Simulation summary

Within GGA-PBEsol, GaBiO4 [Cmmm] is found to have a bulk modulus of 169 GPa.